Simulation summary

Compound; System; Method; Remark; Initial-state In 1s binding-energy shift (relative to its element's mean in the defect-free film) [eV]; Initial-state In 1s binding-energy shift (relative to the same atom without the defect) [eV]
amorphous oxide with a metal composition of In:Ga:Zn = 1:2:1; "In atom (bonded to 5 O; 3.91 Å from the defect) at an O vacancy holding one H (charge -1; as H on metal; the missing O was bonded to 1 In and 2 Ga; nearest metals In at 1.6 Å, Ga at 1.7 Å, Ga at 2.0 Å, Zn at 3.4 Å and In at 3.8 Å)"; DFT (r2SCAN); "not checked against measurements; a learned potential made the glass; metals trap two of the electrons, and in HSE06 such forms are almost never as stable as charge +1; without the cell's charged background, about 0.2 eV higher per unit of positive charge; with the core hole its sign may differ"; -0.08; -0.11
a-InGaZnO4 (cooling rate 3 K/ps); "In atom (with a share of the trapped electrons; neighbours O at 2.09, 2.18, 2.24 and 2.26 Å; nearest metal Zn at 2.82 Å; 4.88 Å from the defect) at interstitial H (charge -1; as a hydroxyl; nearest metals Ga at 2.4 Å, Ga at 2.5 Å, Zn at 2.5 Å, Ga at 2.8 Å and In at 2.8 Å)"; DFT (r2SCAN); "not checked against measurements; a learned potential made the glass; the structure isn't a minimum in HSE06; metals trap two of the electrons, and in HSE06 such forms are almost never as stable as charge +1; includes a lasting rearrangement of the glass; without the cell's charged background, about 0.2 eV higher per unit of positive charge; with the core hole its sign may differ"; 0.48; 0.49
amorphous In-Ga mixed oxide with a molar In-to-Ga ratio of 3:1; "In atom (bonded to 5 O; 3.48 Å from the defect) at an O vacancy (charge +2; the missing O was bonded to 2 In and 1 Ga; nearest metals In at 2.5 Å, In at 2.6 Å, Ga at 2.9 Å, Ga at 3.1 Å and In at 3.5 Å)"; DFT (r2SCAN); "not checked against measurements; a learned potential made the glass; without the cell's charged background, about 0.2 eV higher per unit of positive charge; with the core hole its sign may differ"; 0.19; 0.21
amorphous oxide with a metal composition of In:Ga:Zn = 2:1:2; "In atom (bonded to 5 O and 1 H; to 5 O without the defect; 2.00 Å from the defect) at interstitial H (charge -1; as H on metal; nearest metals In at 1.8 Å, In at 2.0 Å, In at 3.0 Å, Ga at 3.0 Å and Zn at 3.2 Å)"; DFT (r2SCAN); "not checked against measurements; a learned potential made the glass; usually not the lowest form at this charge; without the cell's charged background, about 0.2 eV higher per unit of positive charge; with the core hole its sign may differ"; -0.20; -0.41
amorphous oxide with a metal composition of In:Ga:Zn = 4:2:3; "In atom (bonded to 4 O; to 5 O without the defect; 3.08 Å from the defect) at an O vacancy (charge +2; the missing O was bonded to 2 In and 2 Zn; nearest metals Zn at 2.3 Å, In at 2.5 Å, Zn at 2.6 Å, In at 3.1 Å and In at 3.3 Å)"; DFT (r2SCAN); "not checked against measurements; a learned potential made the glass; without the cell's charged background, about 0.2 eV higher per unit of positive charge; with the core hole its sign may differ"; 0.57; 0.26
amorphous oxide with a metal composition of In:Ga:Zn = 3:1:2; "In atom (bonded to 6 O; 2.62 Å from the defect) at interstitial H (charge +1; as a hydroxyl; nearest metals Zn at 2.3 Å, Zn at 2.4 Å, In at 2.6 Å, In at 2.6 Å and In at 2.8 Å)"; DFT (r2SCAN); "not checked against measurements; a learned potential made the glass; without the cell's charged background, about 0.2 eV higher per unit of positive charge; with the core hole its sign may differ"; -0.07; 0.17
amorphous oxide with a metal composition of In:Ga:Zn = 10:1:1; "In atom (bonded to 5 O; 3.62 Å from the defect) at an O vacancy holding one H (charge -1; as H on metal; the missing O was bonded to 2 In and 1 Ga; nearest metals Ga at 2.0 Å, In at 2.7 Å, In at 3.0 Å, In at 3.1 Å and In at 3.4 Å)"; DFT (r2SCAN); "not checked against measurements; a learned potential made the glass; it may ionize in a larger cell; metals trap two of the electrons, and in HSE06 such forms are almost never as stable as charge +1; includes a lasting rearrangement of the glass; without the cell's charged background, about 0.2 eV higher per unit of positive charge; with the core hole its sign may differ"; -0.40; -0.18
amorphous oxide with a metal composition of In:Ga:Zn = 5:1:6; "In atom (bonded to 6 O; 3.99 Å from the defect) at an O vacancy (charge +2; the missing O was bonded to 3 In and 1 Zn; nearest metals In at 2.4 Å, In at 2.5 Å, Zn at 2.7 Å, In at 2.9 Å and Zn at 3.1 Å)"; DFT (r2SCAN); "not checked against measurements; a learned potential made the glass; without the cell's charged background, about 0.2 eV higher per unit of positive charge; with the core hole its sign may differ"; -0.01; 0.24
amorphous In-Ga-Zn oxide (In:Ga:Zn = 3:1:1); "In atom (bonded to 5 O; 3.64 Å from the defect) at an O vacancy holding one H (charge -1; as H on metal; the missing O was bonded to 2 In and 1 Zn; nearest metals In at 1.6 Å, In at 2.1 Å, In at 2.2 Å, Zn at 2.6 Å and Zn at 3.1 Å)"; DFT (r2SCAN); "not checked against measurements; a learned potential made the glass; it may ionize in a larger cell; metals trap two of the electrons, and in HSE06 such forms are almost never as stable as charge +1; without the cell's charged background, about 0.2 eV higher per unit of positive charge; with the core hole its sign may differ"; -0.20; -0.02
amorphous In-Zn mixed oxide with a molar In-to-Zn ratio of 1:1; "In atom (bonded to 5 O; to 6 O without the defect; 2.06 Å from the defect) at an O vacancy (charge 0; the missing O was bonded to 2 In and 1 Zn; nearest metals Zn at 1.7 Å, In at 1.7 Å, In at 2.1 Å, In at 3.2 Å and In at 3.4 Å)"; DFT (r2SCAN); "not checked against measurements; a learned potential made the glass; with the core hole its sign may differ"; 0.51; 0.50
amorphous oxide with a metal composition of In:Ga:Zn = 2:1:1; "In atom (bonded to 5 O and 1 H; to 5 O without the defect; 2.28 Å from the defect) at an O vacancy holding two H (charge 0; as two H on metals; the missing O was bonded to 3 In and 1 Zn; nearest metals In at 2.0 Å, In at 2.2 Å, In at 2.3 Å, Zn at 3.1 Å and Ga at 3.6 Å)"; DFT (r2SCAN); "not checked against measurements; a learned potential made the glass; with the core hole its sign may differ"; 0.25; 0.37
amorphous In-Zn oxide (In:Zn = 5:1); "In atom (bonded to 4 O; to 6 O without the defect; 2.73 Å from the defect) at an O vacancy (charge +2; the missing O was bonded to 3 In and 1 Zn; nearest metals Zn at 2.5 Å, In at 2.6 Å, In at 2.7 Å, In at 2.7 Å and In at 3.0 Å)"; DFT (r2SCAN); "not checked against measurements; a learned potential made the glass; without the cell's charged background, about 0.2 eV higher per unit of positive charge; with the core hole its sign may differ"; 0.77; 0.42
amorphous oxide with a metal composition of In:Ga:Zn = 3:2:1; "In atom (bonded to 6 O; 2.69 Å from the defect) at interstitial H (charge -1; as a hydroxyl; nearest metals Zn at 2.3 Å, Ga at 2.5 Å, In at 2.7 Å, In at 2.7 Å and In at 2.7 Å)"; DFT (r2SCAN); "not checked against measurements; a learned potential made the glass; it may ionize in a larger cell; metals trap two of the electrons, and in HSE06 such forms are almost never as stable as charge +1; includes a lasting rearrangement of the glass; without the cell's charged background, about 0.2 eV higher per unit of positive charge; with the core hole its sign may differ"; 0.22; 0.01